Calculated properties

Formula, Method, Remark, Result
tetragonal TiAl3(112)/cubic HfO2(110), r2SCAN+rVV10, this method failed a lab check: work of separation, work of separation 1.48 J/m²
film of WC-type MoP(10-10) on monoclinic Ba3As14(001), r2SCAN+rVV10 with HSE06 band edges, this method failed a lab check: a barrier's change between two metals on one substrate, electron barrier 0.452 eV; hole barrier 1.31 eV
"C2/m NbSb2(001) on I41/a BaMoO4(001), fit 3", r2SCAN+rVV10, -, shortest distance across 1.98 Å; interface dipole 0.358 eV
tetragonal AlInP2(001) [zincblende (100)]/rhombohedral Ba2NF(10-14), r2SCAN+rVV10, -, work of separation 1.41 J/m²; shortest distance across 2.21 Å; interface dipole 2.88 eV
junction between PbSnO3 and Ba0.5Sr0.5HfO3 (substrate: LaInO3(001)), a dielectric-dependent hybrid + SOC, -, hole barrier from the first layer into the second 0.744 eV; calculated first layer's gap 2.99 eV; calculated second layer's gap 6.00 eV
junction between Ba0.5Pb0.5HfO3 and SrZr0.75Hf0.25O3 (substrate: Ca0.5Pb0.5HfO3(001)), a dielectric-dependent hybrid + SOC, -, hole barrier from the first layer into the second 0.913 eV; calculated first layer's gap 3.99 eV; calculated second layer's gap 6.01 eV
cubic ZrN(100)/fcc Ni(100), r2SCAN+rVV10, -, work of separation 3.04 J/m²; shortest distance across 2.04 Å; contact potential -2.94 eV
β-Mo2N(101)/monoclinic ScAl3N4(010) [wurtzite (11-20)], r2SCAN+rVV10, this method failed a lab check: work of separation, work of separation 3.00 J/m²